Simulation summary

r2SCAN on HSE06 geometries gives a missing nitrogen atom complexed with beryllium on the boron site in zinc-blende BN (charge +1, spin 1/2, about C3v symmetry, nucleus: B with 4 N at 1.55 to 1.57 Å, 2.57 Å from the atom with the most spin, mean of 3 alike, the lower in isotropic coupling's size of 2 such) (remark: the sign means little, as η is near 1) a ¹¹B quadrupolar coupling constant C_Q of 0.33 MHz.